[r2SCAN with half a core hole] low-density non-crystalline InGaZnO4 (mass density 5.53 g/cm³), O atom (neighbours Ga at 1.91 Å (which has 4 O), Zn at 1.98 Å (4 O), Zn at 2.12 Å (4 O), Zn at 2.13 Å (5 O); 2.46 Å from the defect) at an O vacancy (charge +2; the missing O was bonded to 1 In, 1 Ga and 2 Zn; nearest metals Zn at 1.5 Å, Ga at 2.3 Å, In at 2.4 Å, Ga at 3.2 Å and Zn at 3.3 Å) (remark: such values missed their lab check; a learned potential made the glass): shift of the onset of the O K-edge absorption (relative to the same atom without the defect) = -0.28 eV, shift of the centroid of the O K-edge absorption (relative to the same atom without the defect) = -0.68 eV